{"formula": "rhombohedral Zn4HgS2Te3", "sg": "R3m", "case": "(11-20) slab, 4.1 Å thick film", "xc": "HSE06", "calculated band gap [eV]": 3.11}
{"formula": "monoclinic molybdenum trichloride oxide", "sg": "C2", "case": "nitrogen-for-oxygen substitution, 1 of 6 replaced", "xc": "vdW-DF-cx", "net spin moment of the cell [μB]": 5, "largest spin moment on one atom [μB]": 0.727}
{"formula": "Ga4Al4Se7S", "sg": "P3m1", "case": "neutral Se-on-Ga antisite (site 1 of 4), 48-atom cell", "xc": "LDA", "remark": "doubtful: the moment doesn't fit the electron count, so bands are partly filled on this k-mesh", "net spin moment of the cell [μB]": 0.858, "largest spin moment on one atom [μB]": 0.321}
{"formula": "tetragonal GaFe3", "sg": "I4/mmm", "xc": "PBEsol", "lattice constant a [Å]": 4.005, "lattice constant c [Å]": 5.670, "density [g/cm³]": 8.663, "mean distance to the nearest neighbour [Å]": 2.453, "mean distance from Ga to its 8 nearest neighbours [Å]": 2.453}